ordered Ge₀.₂₅Si₀.₇₅ [P3̄m1] by HSE06 hybrid DFT → calculated E_g 0.92 eV
CrHfAs₂ [P3̄m1], +1% equibiaxial strain in (0001) by HSE06 hybrid DFT → calculated E_g 0.00 eV
CaLaRhPt [Amm2] by BEEF-vdW → calculated E_g 0.00 eV
Cd₄Zn₃S₅Te₂ [R3m] by BLYP+U → calculated E_g 0.00 eV
ordered Zn₂AsI₀.₅Br₀.₅ [I4̄] by HLE17 → calculated E_g 1.87 eV
Li₃P [Pm3̄n] by M06-HF → calculated E_g 5.44 eV
Ba2MgBi2 [Cmc21] by r2SCAN meta-GGA → calculated E_g 0.85 eV
Hf₄PtPd [P4/mmm] by r2SCAN+SOC → calculated E_g 0.00 eV